Simulation summary

At the SevenNet-l3i5 (machine-learned potential) level, the Hf_Zr defect (site 2 of 3) in Zr3S2Te4 in P3m1 (1 in 12) (remark: doubtful: it includes the strain energy of another functional's geometry) shows an energy of substitution of 0.18 eV.
According to MACE-MPA-0 (machine-learned potential), a neutral Ti vacancy in TiNi7 in Fm-3m (32-atom cell, Ti-rich) has a ΔEf of 2.66 eV.
According to PBEsol, the neutral V_O defect (site 2 of 4) in LuYGe2O7 in C2 (33-atom cell) has a maximum displacement of a host atom from its unrelaxed position of 1.209 Å.
According to rMS-RPBEl, a (010) slab of In3AsS3 in Cm (4.0 Å film) (remark: doubtful: it includes the strain energy of another functional's geometry) has a specific surface energy of 0.19 J/m².
According to HSE06, the Fe_Sc defect in perovskite ScYO3 (25% Fe) (remark: doubtful: two programs disagree under PBEsol) has a theoretical widest gap in the density of states around EF of 3.710 eV, a theoretical highest occupied to lowest unoccupied eigenvalue gap of 3.710 eV, a total spin magnetic moment of the cell of 5 μB and a largest single-site spin moment (m_max) of 4.168 μB. As measured, ScYO3 (phase not stated) has a band gap of 5.8 eV (film, co-sputtered on Ge).
According to LDA, the Nb_Ga defect in GaV2C MAX phase (1 in 8) (remark: doubtful: it includes the strain energy of another functional's geometry) has an energy of substitution of 1.02 eV.
At the r2SCAN level, a thin film exposing the (001) face of Al2CoHf (about 13 Å thick (on the ordered crystal's own axes), with Sn for the outermost Al) shows a vacuum work function of 4.54 eV.
At the vdW-DF-cx level, Sr2AuAg3Al4 in C222 shows an electronic DOS in a window of about ±0.4 eV centered on the Fermi energy of 0.485 states/eV per atom.
At the EAM (force field) level, Pt3Cu8 in C2/m shows a bulk modulus B0 of 161 GPa.
According to r2SCAN, Co7Fe3 in P-6m2 has a lattice parameter a of 2.477 Å and a c of 20.97 Å.
At the HSE12s level, BiPtBaO6 in P312 (remark: doubtful: the cells may differ in a second way, such as a distortion that only some of them made, so their differences needn't come from the stated change) shows an electronic DOS in a window of about ±0.4 eV centered on the Fermi energy of 0.583 states/eV per atom.
According to HSE06, the Cd_Ge defect in chalcopyrite ZnGeP2 (1 in 8) has a theoretical widest gap in the density of states around EF of 1.465 eV and a theoretical highest occupied to lowest unoccupied eigenvalue gap of 0.000 eV. In the lab, undoped ZnGeP2 (chalcopyrite, I-42d) shows a band gap of 2.2 eV (298 K).
According to r2SCAN, a (10-10) slab of Fe3V2Si in P6_3/mmc (4.0 Å film) (remark: doubtful) has an average nearest-neighbor distance of 2.293 Å, a vertical distance between the film's topmost and bottommost nuclei of 3.250 Å and a minimum atomic pair distance r_min of 2.224 Å.
According to r2SCAN, a (010) slab of ZnCdMg2S4 in Cm (9.9 Å film) has a CBM depth below vacuum of 3.35 eV.
According to SCAN+rVV10, IrAsTe in P2_1/c (remark: doubtful: it includes the strain energy of another functional's geometry) has an E_f of -0.53 eV/atom.
At the PBEsol level, a neutral Al vacancy (site 2 of 2) in Ba2Al3 in P-1 (30-atom cell) shows an electronic DOS in a window of about ±0.4 eV centered on the Fermi energy of 0.643 states/eV per atom.
According to PBEsol, the neutral V_As defect (site 4 of 6) in Mo3NbAs6 in Cm (30-atom cell) has an electronic DOS in a window of about ±0.4 eV centered on the Fermi energy of 0.468 states/eV per atom.
According to r2SCAN, Sn2Cu3Pd4 in C2/m has a lattice parameter a of 8.264 Å, a b lattice parameter of 4.077 Å, a c of 8.200 Å, a calculated density of 10.51 g cm⁻³, an average nearest-neighbor distance of 2.649 Å and an interaxial angle β in the conventional cell of 102.5 degrees.
According to rev-vdW-DF2, ReVWMoTe8 in Cm has a theoretical bandgap of 0.49 eV.
At the MACE-MPA-0 (machine-learned potential) level, the Mn_Pd defect in Cu3Au-type SnPd3 (1 in 24) shows an energy of substitution of 0.49 eV.
At the PBEsol level, the Br_S defect (site 1 of 2) in HgSnS2 in P3m1 (1 in 18) shows an energy of substitution of 0.00 eV.
According to PBEsol, Ru4Mn4Ti4Zr3Hf in P-43m has a calculated density of 8.895 g cm⁻³, an average nearest-neighbor distance of 2.675 Å, a lattice parameter a of 6.185 Å, an average bond length from Zr to its 8 closest atoms of 2.680 Å and an average bond length from Hf to its 8 closest atoms of 2.674 Å.
At the MACE-MPA-0 (machine-learned potential) level, Pd6SnAs in C2/m (remark: doubtful: this method may have relaxed the cell to another structure than the given one) shows a mean atomic volume of 16.2 Å^3/atom.
According to r2SCAN, Zn3S2Se in P6_3mc has a lattice parameter a of 3.870 Å and a c of 19.07 Å.